DFT results

According to DFT-r2SCAN, Cd4Mg2TeSSe4 [C2/m] has a shortest Se nearest-neighbour distance of 2.742 angstrom and a largest Se–ligand distance in the first coordination shell of 2.908 angstrom.